Crystal	Space group	Theory	Average volume per atom [Å³ per atom]
hexagonal intermetallic Hf3Rh2Sn3	P-62m	DFT-r2SCAN	19.8